Simulation summary

Rb2BeSiTe2Se2 in C2/c by r²SCAN+rVV10 => shear elastic modulus 11 GPa, Young's modulus 29 GPa
PdCu3Zn2 in C2/m, (100) surface, sites: 1 by RPA, on RPBE's structures => H adsorption energy (RPA) -0.10 eV